Computed values

compound  functional  remark  ΔE_rxn (species adsorbed separately) [eV]
adsorbed CH3CCH2 → adsorbed CH2CCH2 + adsorbed H on η2-CuAl(001) with Al/Cu termination, lattice axes labelled so that b < c < a  optB88-vdW//rev-vdW-DF2  not checked against measurements  -0.45
the reaction SiClF3* → SiClF2* + F* on Si-terminated HfSi(210) (axes b < c < a)  r2SCAN+rVV10//rev-vdW-DF2  not checked against measurements  -1.21
CH2N* → HCN* + H* on Si/Ti-terminated Ti5Si3(0001)  r2SCAN+rVV10//rev-vdW-DF2  not checked against measurements; run without spin, with rev-vdW-DF2's change with spin added; the program warned about an electronic state  -1.76
elementary step *Si3H8 → *SiH3SiH2SiH2 + *H over Sc/Si-terminated ScSi(010) (lattice parameters ordered c < a < b)  rev-vdW-DF2  not checked against measurements; an adsorbate has partly split  -0.30